We ran r²SCAN on Fe on the Ni site (site 1 of 2) in hexagonal Ni₆CuGe (P6̄m2) (1 in every 18 substituted) and found that its average DOS within approximately ±0.4 eV of the Fermi level is 0.870 states/eV per atom, its spin polarization near the Fermi level is -49.44 %, its total magnetic moment per cell is 9.496 μ_B and its maximum local spin moment is 3.042 μ_B.
We ran GGA-PBEsol on a (100)-oriented orthorhombic KSnBr₃ surface (Cmcm) (slab thickness = 8.6 Å) and found that its theoretical E_g is 2.14 eV.
When a (110)-oriented tetragonal NbAu₄ surface (I4/m) (slab thickness = 4.5 Å) is calculated with vdW-DF-C09, the work function Φ is 4.69 eV.
When a neutral Mo vacancy in Nb2WMo (P4/mmm) (32-atom cell) is calculated with r2SCAN+SOC, the average DOS within approximately ±0.4 eV of the Fermi level is 0.713 states/eV per atom.
When a (112̄0)-oriented trigonal YAgS₂ surface (P3m1) (slab thickness = 4.0 Å) is calculated with HSE06+BSE, the E_B of the lowest-lying direct exciton is 1.335 eV and the lowest dipole-allowed exciton energy is 2.142 eV.
We ran r2SCAN+rVV10 on the (100) surface of Ir2Co (C2/m) (9.3 Å film) and found that its work function Φ is 5.06 eV.
We ran MS-B86bl on a (110)-oriented tetragonal ScHfCu surface (I4mm) (slab thickness = 11.1 Å) and found that its theoretical E_g is 0.00 eV.
We ran HSE on Co substituting for Ir in Zr3Ir (C2) (1 in 8) and found that its average DOS within approximately ±0.4 eV of the Fermi level is 0.859 states/eV per atom.
When a (110)-oriented cubic Cs₂TcBr₆ surface (Fm3̄m) (slab thickness = 11.1 Å) is calculated with HSE, the average DOS within approximately ±0.2 eV of the Fermi level is 0.592 states/eV per atom.
When the (100) surface of Cs2TlVSe4 (I-42m) (12.7 Å film) is calculated with r2SCAN+SOC (remark: doubtful: it includes the strain energy of another functional's geometry), the specific surface energy is 0.18 J/m².
We ran HLE16 on a (001)-oriented tetragonal LiAlH₄ surface (I4₁/a) (slab thickness = 7.8 Å) and found that its ionisation energy is 7.93 eV.
We ran GGA-PBEsol on the (001) surface of La3PAs2 (Immm) (12.9 Å film) and found that its specific surface energy is 1.18 J/m².